First-principles data

compound; symmetry; functional; magnetic moment [μB per atom]
BiKNbO6Rb; Pc; DFT-r2SCAN; 0.0